DFT (PBE) run on Eu₂ZnSe₃ [I4/mmm] finished: lattice constant a = 4.171 Å, lattice constant c = 18.43 Å, density = 6.281 g/cm³, mean distance to the nearest neighbour = 2.951 Å
DFT (PBE) run on TbFe₅Sn [Pnma] finished: lattice constant a = 8.169 Å, lattice constant b = 4.996 Å, lattice constant c = 10.40 Å
DFT (PBE) run on CuAlSn2O6 [R3] finished: lattice constant a = 5.329 Å, lattice constant c = 13.84 Å, density = 6.207 g/cm³, mean distance to the nearest neighbour = 1.998 Å
PBE+U run on EuY₂ReC₇ [Cmcm] finished: lattice constant a = 3.799 Å, lattice constant b = 18.88 Å, lattice constant c = 8.020 Å